Computed values

When intermetallic Sc2OsCu (P4/mmm) is calculated with r2SCAN, the DOS within ~0.2 eV of EF is 0.564 states/eV per atom, the average Fermi velocity is 4.714 10⁵ m/s, the Voigt–Reuss–Hill shear modulus is 57.39 GPa, the Young's modulus (Voigt–Reuss–Hill average) is 148.8 GPa, the second-order elastic constant C11 is 220.9 GPa and the second-order elastic constant C12 is 82.57 GPa.
When SeSn2Te3Zn2 (R-3m) is calculated with PET-OMAD-S (machine-learned potential), the atomic volume is 25 Å^3/atom.